We ran optB88-vdW on TaW2MoN4 in P-3m1, No. 164 (-2.4% biaxial strain in the (0001) plane) and found that its calculated Eg is 0.0 eV.
We ran DFT (PBEsol) on NiAl5 in C2/m, No. 12 (+4.5% biaxial strain in the (001) plane) (remark: doubtful) and found that its strain energy is 25.26 meV per atom.
When RbYCr2O6 in P4/mmm, No. 123 is calculated with PET-OMat-S (machine-learned potential), the Hill-averaged shear modulus GH is 59.19 GPa, the E_VRH is 156.9 GPa, the single-crystal elastic constant C11 is 178.8 GPa, the single-crystal elastic constant C12 is 152.9 GPa, the single-crystal elastic constant C13 is 95.94 GPa and the single-crystal elastic constant C33 is 315.4 GPa.
When La2PtSnO6 in R-3, No. 148 is calculated with PW91, the DOS within ~0.2 eV of EF is 0.430 states/eV per atom.